First-principles data

[HISS] N_O near the interface of the SiO2-capped polar faces of Al0.25Ga0.75N, 5.5 Å into the amorphous SiO2 from interface 2, the N face, (000-1), of Al0.25Ga0.75N against SiO2, at a site bonded to 2 Si (remark: one site in one model; its depth differs with its charge; the same calculation in HSE06 missed its lab check): E_t − E_v (0/-1), Al0.25Ga0.75N = 3.40 eV
[r2SCAN] V_N–Cl complex near the Si3N4/polar Al0.25Ga0.75N interface, 1.2 Å into the amorphous Si3N4 from interface 1, the metal face, (0001), of Al0.25Ga0.75N against Si3N4 (remark: one site in one model; a metastable level in HSE06; includes a wider rearrangement of the stack; the same calculation in HSE06 missed its lab check): E_t − E_v (+1/0), Al0.25Ga0.75N = 2.18 eV